a-In-Zn-O (In:Zn = 1:1) containing an O_i defect, averaged over sites
functional: DD-PBE0
remark: a learned potential made the glass; not checked against measurements; it may sooner change its charge at most sites; a lower hop is often missed
lowest single-hop barrier (charge 0, the O-O bond passes to another pair of O): 1.56 eV